First-principles data

According to harmonic transition-state theory on optB88-vdW//rev-vdW-DF2, the reaction Ru(tmm)(CO)3* → Ru(tmm)(CO)2* + CO* on Ru(10-15) precovered with 2.4 tmm per nm² (1.69 nm² cell, tmm: trimethylenemethane) (remark: the same calculation in rev-vdW-DF2 missed its lab check on clean surfaces' barriers; a ligand is bound by another atom than usual; may be too fast, as any rise to the separated fragments isn't counted) has a base-10 logarithm of the forward reaction rate constant in s⁻¹ at 200 °C of 12.8, a base-10 logarithm of the forward reaction rate constant in s⁻¹ at 300 °C of 12.9 and a base-10 logarithm of the forward reaction rate constant in s⁻¹ at 400 °C of 12.9.

According to harmonic transition-state theory on optB88-vdW//rev-vdW-DF2, the reaction (CH3)2NNH2* → N(CH3)2* + NH2* on Ir(111) precovered with 2.9 CH2CHCH2 per nm² (1.03 nm² cell) (remark: the same calculation in rev-vdW-DF2 missed its lab check on clean surfaces' barriers; the layer rearranges into a higher form than its reference, and a lower one may exist; may be too fast, as any rise to the separated fragments isn't counted) has a base-10 logarithm of the forward reaction rate constant in s⁻¹ at 200 °C of 10.9, a base-10 logarithm of the forward reaction rate constant in s⁻¹ at 300 °C of 11.3 and a base-10 logarithm of the forward reaction rate constant in s⁻¹ at 400 °C of 11.5.

At the harmonic transition-state theory on r2SCAN+rVV10//rev-vdW-DF2 level, NbCl$_{5}$(a) → NbCl$_{4}$(a) + Cl(a) on Si-terminated NbSi$_{2}$(10$\bar{1}$2) predosed to a coverage of 9.8 H atoms/nm² (A = 1.53 nm²) (remark: the same calculation in rev-vdW-DF2 missed its lab check on clean surfaces' barriers; the surface itself rearranges; the layer rearranges into a higher form than its reference, and a lower one may exist; may be too fast, as any rise to the separated fragments isn't counted) shows a base-10 logarithm of the forward reaction rate constant in s⁻¹ at 200 °C of 9.4, a base-10 logarithm of the forward reaction rate constant in s⁻¹ at 300 °C of 10.1, a base-10 logarithm of the forward reaction rate constant in s⁻¹ at 400 °C of 10.5 and a log10(s$_{r}$) at 300 °C, with s$_{r}$ the reactive sticking coefficient without blocking by the layer of 0.0.

At the harmonic transition-state theory on r2SCAN+rVV10//rev-vdW-DF2 level, CH$_{3}$CHC(ads) → CH$_{2}$CHC(ads) + H(ads) on Ti$_{5}$Si$_{3}$(0001) with mixed Si/Ti termination (remark: the same calculation in rev-vdW-DF2 missed its lab check on barriers; run without spin, with rev-vdW-DF2's change with spin added; the program warned about an electronic state; the barrier may be too low, as DFT didn't follow the whole path) shows a base-10 logarithm of the forward reaction rate constant in s⁻¹ at 200 °C of 7.2, a base-10 logarithm of the forward reaction rate constant in s⁻¹ at 300 °C of 8.2, a base-10 logarithm of the forward reaction rate constant in s⁻¹ at 400 °C of 9.0 and a log10 of the reverse rate constant in s⁻¹ at 300 °C, per site at unit coverages of -1.6.

At the harmonic transition-state theory on rev-vdW-DF2 level, surface decomposition of NiCl$_{2}$* to NiCl* + Cl* on the Al termination of NiAl(100) (remark: this method missed its lab check on barriers; it probably has a faster way to split) shows a base-10 logarithm of the forward reaction rate constant in s⁻¹ at 200 °C of 10.9, a base-10 logarithm of the forward reaction rate constant in s⁻¹ at 300 °C of 11.3, a base-10 logarithm of the forward reaction rate constant in s⁻¹ at 400 °C of 11.5, a log10 of the reverse rate constant in s⁻¹ at 300 °C, per site at unit coverages of 9.7 and a log10 of the fraction of gas-phase collisions with the surface that lead to reaction at 300 °C of 0.0.

At the harmonic transition-state theory on RPBE//rev-vdW-DF2 level, the reaction Al(CH3)2Cl* → Al(CH3)Cl* + CH3* on Al/Cu-terminated θ-CuAl2(101) shows a base-10 logarithm of the forward reaction rate constant in s⁻¹ at 200 °C of 7.3, a base-10 logarithm of the forward reaction rate constant in s⁻¹ at 300 °C of 8.2, a base-10 logarithm of the forward reaction rate constant in s⁻¹ at 400 °C of 8.8, a log10 of the reverse rate constant in s⁻¹ at 300 °C, per site at unit coverages of 8.1 and a log10 of the fraction of gas-phase collisions with the surface that lead to reaction at 300 °C of -5.1.

At the harmonic transition-state theory on optB88-vdW//rev-vdW-DF2 level, MoO$_{2}$Br$_{2}$(a) → MoOBr$_{2}$(a) + O(a) on Si-terminated Mo$_{3}$Si(110) predosed to a coverage of 17.7 Mo atoms/nm² (A = 1.35 nm²) (remark: the same calculation in rev-vdW-DF2 missed its lab check on clean surfaces' barriers; it may split as it lands; the barrier may be too high, as the path starts above the reactants' lowest state; may be too fast, as any rise to the separated fragments isn't counted) shows a base-10 logarithm of the forward reaction rate constant in s⁻¹ at 200 °C of 7.6, a base-10 logarithm of the forward reaction rate constant in s⁻¹ at 300 °C of 8.4 and a base-10 logarithm of the forward reaction rate constant in s⁻¹ at 400 °C of 9.0.

According to harmonic transition-state theory on RPBE//rev-vdW-DF2, the loss of one O atom from adsorbed CHCCHO to the Rh(100) surface, leaving CHCCH* and O* has a base-10 logarithm of the forward reaction rate constant in s⁻¹ at 200 °C of 1.3, a base-10 logarithm of the forward reaction rate constant in s⁻¹ at 300 °C of 3.4, a base-10 logarithm of the forward reaction rate constant in s⁻¹ at 400 °C of 4.9, a log10 of the reverse rate constant in s⁻¹ at 300 °C, per site at unit coverages of 4.0 and a log10 of the fraction of gas-phase collisions with the surface that lead to reaction at 300 °C of 0.0.